First-principles data

| formula | system | theory | remark | ¹⁷O QCC (C_Q) [MHz] |
|---|---|---|---|---|
| In-Ga-O in the amorphous phase (In:Ga at. ratio 1:5) | O atom (bonded to 1 In and 2 Ga; 3.02 Å from the defect) at an O vacancy holding one H (charge -1; as H on metal; the missing O was bonded to 3 Ga; nearest metals Ga at 1.9 Å, Ga at 2.0 Å, Ga at 2.6 Å, Ga at 3.2 Å and Ga at 3.4 Å) | LAK on r2SCAN geometries | such values missed their lab check; a learned potential made the glass; metals trap two of the electrons, and in HSE06 such forms are almost never as stable as charge +1 | 5.07 |